According to ωB97M-V/C-PCM//B3LYP-D4, the aqueous cleavage of the Ge-O bond of GeCl2(OH)-OGeH3 (a cluster model of GeO2) by HF2⁻ (3 further explicit waters, etchant at 1 mol/L, associative path) (remark: this method missed its lab check) has a ΔG of the reactant complex vs. separated reactants (25 °C) of 25.6 kJ/mol, a free energy of the Ge–F bond-forming transition state TS1 relative to the isolated reactants at 25 °C of 29.7 kJ/mol, a relative free energy ΔG of the adduct IM1 at 25 °C (separated reactants taken as zero) of -9.0 kJ/mol, a ΔG‡ of TS2 measured from the separated reactants at 25 °C (Ge–F formation with 3 H transfers) of 20.0 kJ/mol, a Gibbs free energy change from the separated reactants to the second intermediate, an adduct, at 25 °C of -29.0 kJ/mol and a ΔG(TS3, Ge–O cleavage) vs. separated reactants at 25 °C of 2.0 kJ/mol.
At the ωB97M-V/C-PCM//B3LYP-D4 level, F⁻-mediated splitting of Si(GeH3)(OH)2-GeH3 (SiGe model cluster) at its Si–Ge bond under aqueous conditions (3 extra explicit H2O, [etchant] = 1 M, associative pathway) (remark: this method missed its lab check) shows a ΔG of the reactant complex vs. separated reactants (25 °C) of 11.1 kJ/mol, a free energy of the Si–F bond-forming transition state TS1 relative to the isolated reactants at 25 °C of 36.4 kJ/mol, a relative free energy ΔG of the adduct IM1 at 25 °C (separated reactants taken as zero) of 13.3 kJ/mol, a free energy of the second transition state (Si–Ge bond breaking) relative to the isolated reactants at 25 °C of 17.2 kJ/mol, a Gibbs energy of the 2nd intermediate with respect to the infinitely separated reactants at 25 °C (bond ruptured, new group attached to the centre) of -5.3 kJ/mol and a TS3 free energy referenced to the free reactants (H transfer, 25 °C) of 3.3 kJ/mol.
According to PBE0-D3(BJ)/SMD//B3LYP-D4, the SiH2(NH2)–NHSiH3 + H3PO4 reaction in water (Si–N cleavage, cluster model of H-rich nitride or polysilazane) (3 extra explicit H2O, [etchant] = 1 M, associative pathway) (remark: this method missed its lab check) has a ΔG of the reactant complex vs. separated reactants (25 °C) of -9.9 kJ/mol, a free energy of the Si–O bond-forming transition state TS1 relative to the isolated reactants at 25 °C of 5.2 kJ/mol, a relative free energy ΔG of the adduct IM1 at 25 °C (separated reactants taken as zero) of -36.2 kJ/mol, a free energy at 25 °C of the second activated complex (2 hydrogen transfers) relative to the sum of the individual reactant free energies of -10.9 kJ/mol, a Gibbs free energy change from the separated reactants to the second intermediate, an adduct, at 25 °C of -43.3 kJ/mol and a G(product complex) − G(separated reactants) at 25 °C of -65.1 kJ/mol.
According to ωB97M-V/C-PCM//B3LYP-D4, the aqueous cleavage of the Si-O bond of Si(OH)3-OHf(OH)3 (a cluster model of a silicate of Hf) by H3PO4 (3 further explicit waters, etchant at 1 mol/L, associative path) (remark: this method missed its lab check; includes the metal's uptake of water; the metal may hold too few waters; forms with a further bridge, which can be much lower, were left out) has a ΔG of the reactant complex vs. separated reactants (25 °C) of -66.6 kJ/mol, a Gibbs free energy difference ΔG at 25 °C of transition state 1 (Si-O formation accompanied by H transfer) with respect to the sum of the isolated reactants of -9.3 kJ/mol, a ΔG of the adduct intermediate with respect to the separate reactants at 25 °C of -33.5 kJ/mol, a free energy of the second transition state (Si–O bond breaking) relative to the isolated reactants at 25 °C of -12.7 kJ/mol and a G(product complex) − G(separated reactants) at 25 °C of -64.9 kJ/mol.
According to ωB97M-V/C-PCM//B3LYP-D4, Si-N bond scission by aqueous HF in Si(OH)2F-NHSiH3 (a model cluster for Si3N4) (3 extra explicit H2O, [etchant] = 1 M, associative pathway) (remark: this method missed its lab check) has a ΔG of the reactant complex vs. separated reactants (25 °C) of 24.4 kJ/mol, a relative Gibbs free energy of TS1 (Si-F bond forming and 2 H transfers, 25 °C, separated reactants set to zero) of 51.8 kJ/mol, a relative free energy ΔG of the adduct IM1 at 25 °C (separated reactants taken as zero) of 25.6 kJ/mol, a ΔG(separated reactants → TS2) at 25 °C (H transfer) of 30.0 kJ/mol, a Gibbs free energy change from the separated reactants to the second intermediate, an adduct, at 25 °C of -16.8 kJ/mol and a ΔG(TS3, Si–N cleavage) vs. separated reactants at 25 °C of -1.6 kJ/mol.
According to DLPNO-CCSD(T)/CBS//B3LYP-D4 plus ωB97M-V/SMD solvation, the aqueous cleavage of the Al-O bond of Al(OH)2(H2O)-OSi(OH)3 (a cluster model of a silicate of Al) by HF (3 further explicit waters, etchant at 1 mol/L, a path on which the metal first binds the new group) (remark: this method missed its lab check; includes the metal's uptake of water; the metal may hold too few waters; forms with a further bridge, which can be much lower, were left out) has a ΔG of the reactant complex vs. separated reactants (25 °C) of -5.4 kJ/mol, a Gibbs free energy difference ΔG at 25 °C of transition state 1 (Al-F formation accompanied by H transfer) with respect to the sum of the isolated reactants of 20.3 kJ/mol, a free-energy difference at 25 °C (first intermediate, with the bond intact and a non-water entering group attached to the metal, minus separated reactants) of -44.6 kJ/mol, a ΔG(separated reactants → TS2) at 25 °C (H transfer) of -10.7 kJ/mol, a second-intermediate free energy referenced to the free reactants (bond not yet broken, entering group other than water bonded to the metal, 25 °C) of -22.6 kJ/mol and a ΔG(TS3, Al–O cleavage) vs. separated reactants at 25 °C of 1.7 kJ/mol.
At the ωB97M-V/SMD//B3LYP-D4 level, the aqueous cleavage of the Ge-O bond of Ge(OH)3-OSiH3 (a cluster model of SiGe's oxide) by NH2OH (by its O) (3 further explicit waters, etchant at 1 mol/L, associative path) (remark: this method missed its lab check) shows a ΔG of the reactant complex vs. separated reactants (25 °C) of 23.6 kJ/mol, a free energy of the Ge–O bond-forming transition state TS1 relative to the isolated reactants at 25 °C of 40.0 kJ/mol, a ΔG of the adduct intermediate with respect to the separate reactants at 25 °C of 10.7 kJ/mol, a G(TS2) − G(separated reactants) for Ge–O bond breaking with H transfer at 25 °C of 60.1 kJ/mol and a G(product complex) − G(separated reactants) at 25 °C of 24.6 kJ/mol.
According to ωB97M-V/SMD//B3LYP-D4, Si-N bond scission by aqueous H3PO4 in Si(NHSiH3)(NH2)2-NH2 (a model cluster for Si3N4) (3 extra explicit H2O, [etchant] = 1 M, associative pathway) (remark: this method missed its lab check) has a ΔG of the reactant complex vs. separated reactants (25 °C) of -12.3 kJ/mol, a free energy of the Si–O bond-forming transition state TS1 relative to the isolated reactants at 25 °C of 7.3 kJ/mol, a relative free energy ΔG of the adduct IM1 at 25 °C (separated reactants taken as zero) of -13.9 kJ/mol, a Gibbs free energy change from the separated reactants to the second intermediate, an adduct, at 25 °C of -62.4 kJ/mol, a TS3 free energy referenced to the free reactants (H transfer, 25 °C) of -47.8 kJ/mol and a relative Gibbs energy of intermediate 3 (adduct, 25 °C, separated reactants = 0) of -50.8 kJ/mol.
At the ωB97M-V/C-PCM//B3LYP-D4 level, the aqueous cleavage of the In-O bond of In(OH)2(H2O)-OZn(OH)(H2O)2 (a cluster model of an oxide of In, Ga, Zn or Sn, such as IGZO or ITO) by acid hydrolysis with H3O⁺ (1 M etchant, +3 explicit H2O, hydrolytic cleavage) (remark: this method missed its lab check; includes the metal's uptake of water; the metal may hold too few waters; forms with a further bridge, which can be much lower, were left out) shows a ΔG of the reactant complex vs. separated reactants (25 °C) of -61.7 kJ/mol, a free energy change from the separate reactants to the In-O bond-breaking transition state at 25 °C of -7.0 kJ/mol and a G(product complex) − G(separated reactants) at 25 °C of -23.4 kJ/mol.
At the ωB97M-V/SMD//B3LYP-D4 level, acid hydrolysis of the Si–Ge bond in the SiGe cluster model SiH2(GeH3)-GeH3 by aqueous H3O⁺ (with 3 extra water molecules treated explicitly, 1 mol L⁻¹ etchant, direct pathway involving no adduct) (remark: this method missed its lab check; probably too high, as the hydronium must stay beside the bond) shows a ΔG of the reactant complex vs. separated reactants (25 °C) of 35.7 kJ/mol, a Gibbs free energy of the transition state (Si–O formation, Si–Ge cleavage, 2 H transfers) relative to the separated reactants at 25 °C of 165.5 kJ/mol and a G(product complex) − G(separated reactants) at 25 °C of -5.2 kJ/mol.
At the PBE0-D3(BJ)/SMD//B3LYP-D4 level, the reaction of the SiO2 model cluster Si(OH)2F-OSiH3 with two molecules of HF in water that breaks the Si–O bond (reactants plus 3 explicit H2O, preformed etchant complex conc. 1 M, associative mechanism) (remark: this method missed its lab check) shows a ΔG of the reactant complex vs. separated reactants (25 °C) of 13.2 kJ/mol, a relative Gibbs free energy of TS1 (Si-F bond forming and 4 H transfers, 25 °C, separated reactants set to zero) of 47.7 kJ/mol, a relative free energy ΔG of the adduct IM1 at 25 °C (separated reactants taken as zero) of 21.4 kJ/mol, a free energy at 25 °C of the second activated complex (2 hydrogen transfers) relative to the sum of the individual reactant free energies of 22.8 kJ/mol, a Gibbs free energy change from the separated reactants to the second intermediate, an adduct, at 25 °C of 23.3 kJ/mol and a G(TS3, Si-O breaking + H transfer) − G(separated reactants) at 25 °C of 48.7 kJ/mol.
According to ωB97M-V/SMD//B3LYP-D4, the aqueous cleavage of the Si-Si bond of SiH2(SiH3)-SiH3 (a cluster model of silicon) by H3PO4 (3 further explicit waters, etchant at 1 mol/L, direct path with no adduct) (remark: this method missed its lab check) has a ΔG of the reactant complex vs. separated reactants (25 °C) of 29.8 kJ/mol, a ΔG‡ relative to separated reactants (Si-O forming, Si-Si breaking, 2 H transfers, 25 °C) of 133.5 kJ/mol and a G(product complex) − G(separated reactants) at 25 °C of -43.2 kJ/mol.
According to PBE0-D3(BJ)/SMD//B3LYP-D4, the aqueous cleavage of the Si-Si bond of SiH2(SiH3)-SiH3 (a cluster model of silicon) by HF with HCl (3 further explicit waters, etchant at 1 mol/L, its parts already together, direct path with no adduct) (remark: this method missed its lab check; a structure keeps a stray imaginary mode) has a ΔG of the reactant complex vs. separated reactants (25 °C) of 30.8 kJ/mol.
According to LC-ωPBE-D3(BJ)/SMD//B3LYP-D4, the aqueous cleavage of the Si-O bond of Si(OH)2-O in the ring Si(OH)2O(SiH2O)4 (a cluster model of SiO2) by water (3 further explicit waters, in pure water, associative path) (remark: this method missed its lab check) has a ΔG of the reactant complex vs. separated reactants (25 °C) of 8.3 kJ/mol, a free energy of the Si–O bond-forming transition state TS1 relative to the isolated reactants at 25 °C of 51.8 kJ/mol, a relative free energy ΔG of the adduct IM1 at 25 °C (separated reactants taken as zero) of 48.4 kJ/mol, a Gibbs free energy change from the separated reactants to the second intermediate, an adduct, at 25 °C of 78.3 kJ/mol, a relative Gibbs energy of intermediate 3 (adduct, 25 °C, separated reactants = 0) of 71.5 kJ/mol and a G(product complex) − G(separated reactants) at 25 °C of 23.4 kJ/mol.
At the DLPNO-CCSD(T)/CBS//B3LYP-D4 plus ωB97M-V/SMD solvation level, the aqueous cleavage of the Si-Br bond of Si(SiH3)3-Br (a cluster model of silicon after a halogen's etch) by HF (1 further explicit water, etchant at 1 mol/L, associative path) (remark: this method missed its lab check) shows a ΔG of the reactant complex vs. separated reactants (25 °C) of 34.8 kJ/mol, a Gibbs free energy difference ΔG at 25 °C of transition state 1 (Si-F formation accompanied by H transfer) with respect to the sum of the isolated reactants of 50.3 kJ/mol, a ΔG of the adduct intermediate with respect to the separate reactants at 25 °C of 46.7 kJ/mol and a G(product complex) − G(separated reactants) at 25 °C of 35.4 kJ/mol.
According to PBE0-D3(BJ)/SMD//B3LYP-D4, the aqueous cleavage of the Si-O bond of Si(OH)3-OSi(OH)3 (a cluster model of SiO2) by HF (3 further explicit waters, etchant at 1 mol/L, associative path) (remark: this method missed its lab check) has a ΔG of the reactant complex vs. separated reactants (25 °C) of 8.8 kJ/mol, a free energy of the Si–F bond-forming transition state TS1 relative to the isolated reactants at 25 °C of 54.5 kJ/mol, a relative free energy ΔG of the adduct IM1 at 25 °C (separated reactants taken as zero) of 32.5 kJ/mol, a ΔG(separated reactants → TS2) at 25 °C (H transfer) of 33.4 kJ/mol, a Gibbs free energy change from the separated reactants to the second intermediate, an adduct, at 25 °C of 33.1 kJ/mol and a ΔG(TS3, Si–O cleavage) vs. separated reactants at 25 °C of 40.3 kJ/mol.
At the LC-ωPBE-D3(BJ)/SMD//B3LYP-D4 level, F⁻-mediated splitting of GeCl2(OH)-OGeH3 (GeO2 model cluster) at its Ge–O bond under aqueous conditions (3 extra explicit H2O, [etchant] = 1 M, associative pathway) (remark: this method missed its lab check) shows a ΔG of the reactant complex vs. separated reactants (25 °C) of 21.9 kJ/mol, a free energy of the Ge–F bond-forming transition state TS1 relative to the isolated reactants at 25 °C of 32.6 kJ/mol, a relative free energy ΔG of the adduct IM1 at 25 °C (separated reactants taken as zero) of 4.7 kJ/mol, a G(TS2) − ΣG(isolated reactants) for the Ge–O bond-forming step at 25 °C of 24.5 kJ/mol, a Gibbs free energy change from the separated reactants to the second intermediate, an adduct, at 25 °C of 18.3 kJ/mol and a free energy of the third transition state (3 hydrogen transfers) relative to the isolated reactants at 25 °C of 43.9 kJ/mol.
According to LC-ωPBE-D3(BJ)/SMD//B3LYP-D4, the cleavage of the Si–O bond by aqueous OH⁻ in the SiF3-OSi(OH)3 cluster model of SiO2 (3 extra explicit H2O, [etchant] = 1 M, associative pathway) (remark: this method missed its lab check) has a ΔG of the reactant complex vs. separated reactants (25 °C) of -19.3 kJ/mol, a relative free energy ΔG of the adduct IM1 at 25 °C (separated reactants taken as zero) of -85.7 kJ/mol, a G(TS2) − ΣG(isolated reactants) for the Si–O bond-forming step at 25 °C of -44.6 kJ/mol, a Gibbs free energy change from the separated reactants to the second intermediate, an adduct, at 25 °C of -55.1 kJ/mol, a Gibbs free energy of the third transition state (Si–O cleavage with 3 H transfers) relative to the separated reactants at 25 °C of -20.9 kJ/mol and a G(product complex) − G(separated reactants) at 25 °C of -75.3 kJ/mol.
According to ωB97M-V/C-PCM//B3LYP-D4, acidic B–O hydrolysis by H3O⁺(aq) in borosilicate glass modeled as the B(OH)2–OSi(OH)3 cluster (no further explicit waters, etchant at 1 mol/L, associative path) (remark: this method missed its lab check; with so few waters the separated reactants lie too high, so the etchant seems too reactive) has a ΔG of the reactant complex vs. separated reactants (25 °C) of -23.0 kJ/mol, a free energy of the B–O bond-forming transition state TS1 relative to the isolated reactants at 25 °C of 50.0 kJ/mol, a ΔG of the adduct intermediate with respect to the separate reactants at 25 °C of 37.2 kJ/mol and a G(product complex) − G(separated reactants) at 25 °C of 5.4 kJ/mol.
At the DLPNO-CCSD(T)/CBS//B3LYP-D4 plus ωB97M-V/SMD solvation level, the cleavage of the Ge–H bond in the SiGe cluster model GeH(SiH3)(OH)-H by aqueous F⁻ (3 extra explicit H2O, [etchant] = 1 M, associative pathway) (remark: this method missed its lab check) shows a ΔG of the reactant complex vs. separated reactants (25 °C) of 29.5 kJ/mol, a relative free energy ΔG of the adduct IM1 at 25 °C (separated reactants taken as zero) of 55.2 kJ/mol, a Gibbs energy of the 2nd intermediate with respect to the infinitely separated reactants at 25 °C (bond ruptured, new group attached to the centre) of 153.4 kJ/mol, a TS3 free energy referenced to the free reactants (H transfer, 25 °C) of 151.0 kJ/mol and a G(product complex) − G(separated reactants) at 25 °C of 41.1 kJ/mol.
According to LC-ωPBE-D3(BJ)/SMD//B3LYP-D4, Zn-O bond cleavage in Zn(OH)(H2O)2-OIn(OH)2(H2O) (a cluster model for In, Ga, Zn or Sn oxides such as IGZO or ITO) by OH⁻ in aqueous solution (1 M etchant, +3 explicit H2O, hydrolytic cleavage) (remark: this method missed its lab check; includes the metal's uptake of water; the metal may hold too few waters; forms with a further bridge, which can be much lower, were left out) has a ΔG of the reactant complex vs. separated reactants (25 °C) of -29.8 kJ/mol, a free energy change from the separate reactants to the Zn-O bond-breaking transition state at 25 °C of 18.9 kJ/mol and a G(product complex) − G(separated reactants) at 25 °C of -10.7 kJ/mol.
At the LC-ωPBE-D3(BJ)/SMD//B3LYP-D4 level, Al(OH)2(H2O)–NHAl(OH)2(H2O) + H2O (aqueous Al–N cleavage assisted by NH3, AlN cluster model) (1 M etchant, +3 explicit H2O, hydrolytic cleavage) (remark: this method missed its lab check; includes the metal's uptake of water; the metal may hold too few waters; forms with a further bridge, which can be much lower, were left out) shows a ΔG of the reactant complex vs. separated reactants (25 °C) of -23.9 kJ/mol, a Gibbs energy of the transition state relative to the separated reactants (Al-N breaks and H transfer, 25 °C) of 32.8 kJ/mol and a G(product complex) − G(separated reactants) at 25 °C of -60.1 kJ/mol.
At the ωB97M-V/C-PCM//B3LYP-D4 level, the aqueous HF + HCl etch step that breaks the Ge-Si bond of the SiGe model cluster GeH2(SiH3)-SiH3 (direct reaction with 1 M pre-associated etchant without forming an adduct, 3 extra explicit solvent waters) (remark: this method missed its lab check) shows a ΔG of the reactant complex vs. separated reactants (25 °C) of 41.5 kJ/mol, a Gibbs free energy of the transition state (Ge–F formation, Ge–Si cleavage, 3 H transfers) relative to the separated reactants at 25 °C of 172.2 kJ/mol and a G(product complex) − G(separated reactants) at 25 °C of 22.1 kJ/mol.
At the ωB97M-V/C-PCM//B3LYP-D4 level, the aqueous cleavage of the Si-N bond of Si(NH2)(OH)2-N(SiH3)2 (a cluster model of silicon nitride) by H3PO4 (3 further explicit waters, etchant at 1 mol/L, associative path) (remark: this method missed its lab check) shows a ΔG of the reactant complex vs. separated reactants (25 °C) of -7.9 kJ/mol, a free energy of the Si–O bond-forming transition state TS1 relative to the isolated reactants at 25 °C of 8.8 kJ/mol, a relative free energy ΔG of the adduct IM1 at 25 °C (separated reactants taken as zero) of -19.6 kJ/mol, a ΔG(separated reactants → TS2) at 25 °C (H transfer) of 26.5 kJ/mol, a Gibbs free energy change from the separated reactants to the second intermediate, an adduct, at 25 °C of -7.3 kJ/mol and a ΔG(TS3, Si–N cleavage) vs. separated reactants at 25 °C of 6.2 kJ/mol.
At the ωB97M-V/C-PCM//B3LYP-D4 level, the aqueous cleavage of the Si-O bond of Si(CH3)-O at a corner of the cage Si4O6, whose other corners bear H (a cluster model of a low-k organosilicate) by HF2⁻ (3 extra explicit H2O, [etchant] = 1 M, associative pathway) (remark: this method missed its lab check) shows a ΔG of the reactant complex vs. separated reactants (25 °C) of 35.7 kJ/mol, a free energy of the Si–F bond-forming transition state TS1 relative to the isolated reactants at 25 °C of 50.8 kJ/mol, a ΔG of the adduct intermediate with respect to the separate reactants at 25 °C of 37.2 kJ/mol, a relative Gibbs energy of TS2 at 25 °C (Si-O cleavage and 2 H transfers, separated reactants set to zero) of 42.9 kJ/mol and a G(product complex) − G(separated reactants) at 25 °C of -31.6 kJ/mol.
According to ωB97M-V/SMD//B3LYP-D4, the splitting of the Ge-Ge bond by HF under aqueous conditions in the GeH2(GeH3)-GeH3 cluster representing germanium (with 3 extra water molecules treated explicitly, 1 mol L⁻¹ etchant, direct pathway involving no adduct) (remark: this method missed its lab check) has a ΔG of the reactant complex vs. separated reactants (25 °C) of 24.5 kJ/mol, a ΔG‡ relative to separated reactants (Ge-F forming, Ge-Ge breaking, 4 H transfers, 25 °C) of 159.7 kJ/mol and a G(product complex) − G(separated reactants) at 25 °C of 32.6 kJ/mol.
At the ωB97M-V/C-PCM//B3LYP-D4 level, the reaction in which solvent water hydrolyzes the Ge–N bond of a Ge(OH)3-NHGe(OH)3 cluster mimicking an oxidized germanium nitride surface (associative pathway in pure water, 3 extra explicit H2O) (remark: this method missed its lab check) shows a ΔG of the reactant complex vs. separated reactants (25 °C) of 8.0 kJ/mol, a free energy of the Ge–O bond-forming transition state TS1 relative to the isolated reactants at 25 °C of 67.5 kJ/mol, a relative free energy ΔG of the adduct IM1 at 25 °C (separated reactants taken as zero) of 57.2 kJ/mol, a free energy at 25 °C of the second activated complex (2 hydrogen transfers) relative to the sum of the individual reactant free energies of 69.2 kJ/mol, a Gibbs free energy change from the separated reactants to the second intermediate, an adduct, at 25 °C of 3.9 kJ/mol and a ΔG(TS3, Ge–N cleavage) vs. separated reactants at 25 °C of 14.8 kJ/mol.
According to LC-ωPBE-D3(BJ)/SMD//B3LYP-D4, the reaction in which the OH⁻ anion in water splits the Si–N bond of Si(OH)-NH at one vertex of a Si4(NH)6 cage mimicking silicon nitride (all other vertices bearing H) (3 extra explicit H2O, [etchant] = 1 M, associative pathway) (remark: this method missed its lab check) has a ΔG of the reactant complex vs. separated reactants (25 °C) of -7.0 kJ/mol, a Gibbs free energy difference ΔG at 25 °C of transition state 1 (Si-O formation accompanied by H transfer) with respect to the sum of the isolated reactants of 51.3 kJ/mol, a ΔG of the adduct intermediate with respect to the separate reactants at 25 °C of 23.0 kJ/mol, a relative Gibbs energy of TS2 at 25 °C (Si-N cleavage and 2 H transfers, separated reactants set to zero) of 33.3 kJ/mol and a G(product complex) − G(separated reactants) at 25 °C of -96.5 kJ/mol.
According to r²SCAN-D4/SMD//B3LYP-D4, the aqueous cleavage of the Hf-O bond of Hf(OH)3-OTi(OH)3 (a cluster model of doped or mixed HfO2) by HF2⁻ (3 additional explicit H₂O, etchant at 1 mol L⁻¹, path starting with binding of the new group at the metal center) (remark: this method missed its lab check; includes the metal's uptake of water; the metal may hold too few waters; forms with a further bridge, which can be much lower, were left out) has a ΔG of the reactant complex vs. separated reactants (25 °C) of -33.2 kJ/mol, a free-energy difference at 25 °C (first intermediate, with the bond intact and a non-water entering group attached to the metal, minus separated reactants) of -92.8 kJ/mol, a G(TS2) − ΣG(isolated reactants) for the Hf–F bond-forming step at 25 °C of -58.5 kJ/mol, a second-intermediate free energy referenced to the free reactants (bond not yet broken, entering group other than water bonded to the metal, 25 °C) of -124.5 kJ/mol, a free energy of the third transition state (3 hydrogen transfers) relative to the isolated reactants at 25 °C of -71.8 kJ/mol and a relative Gibbs energy of IM3 (bond unbroken, new non-aqua ligand on the metal center, separated reactants = 0, 25 °C) of -99.8 kJ/mol.
According to PBE0-D3(BJ)/SMD//B3LYP-D4, the aqueous cleavage of the Si-O bond of Si(CH(CH3)2)(OH)2-OSiH3 (a cluster model of a low-k film or a silane's monolayer) by water (3 further explicit waters, in pure water, associative path) (remark: this method missed its lab check) has a ΔG of the reactant complex vs. separated reactants (25 °C) of 7.6 kJ/mol, a ΔG of the adduct intermediate with respect to the separate reactants at 25 °C of 107.2 kJ/mol and a G(product complex) − G(separated reactants) at 25 °C of 25.5 kJ/mol.
At the LC-ωPBE-D3(BJ)/SMD//B3LYP-D4 level, the aqueous oxidation of the Si-Si bond of Si(SiH3)(PH2)(OH)-SiH3 (a cluster model of silicon with phosphorus) by H2O2 (with 3 extra water molecules treated explicitly, 1 mol L⁻¹ etchant, oxidation via a multistep mechanism) (remark: this method missed its lab check) shows a ΔG of the reactant complex vs. separated reactants (25 °C) of 27.5 kJ/mol, a relative Gibbs free energy of TS1 (Si-O bond forming and 2 H transfers, 25 °C, separated reactants set to zero) of 114.0 kJ/mol, a ΔG of the adduct intermediate with respect to the separate reactants at 25 °C of 89.1 kJ/mol, a G_rel of TS2 (Si–O formation, Si–Si and O–O scission, 2 × H transfer, 25 °C, zero at isolated reactants) of 107.6 kJ/mol and a G(product complex) − G(separated reactants) at 25 °C of -499.9 kJ/mol.
According to ωB97M-V/C-PCM//B3LYP-D4, F⁻-mediated splitting of Ge(SiH3)2(OH)-SiH3 (SiGe model cluster) at its Ge–Si bond under aqueous conditions (3 extra explicit H2O, [etchant] = 1 M, associative pathway) (remark: this method missed its lab check) has a ΔG of the reactant complex vs. separated reactants (25 °C) of 23.1 kJ/mol, a relative free energy ΔG of the adduct IM1 at 25 °C (separated reactants taken as zero) of 32.6 kJ/mol, a free energy of the second transition state (Ge–Si bond breaking) relative to the isolated reactants at 25 °C of 136.0 kJ/mol, a Gibbs energy of the 2nd intermediate with respect to the infinitely separated reactants at 25 °C (bond ruptured, new group attached to the centre) of 122.2 kJ/mol, a TS3 free energy referenced to the free reactants (H transfer, 25 °C) of 134.7 kJ/mol and a G(product complex) − G(separated reactants) at 25 °C of 22.5 kJ/mol.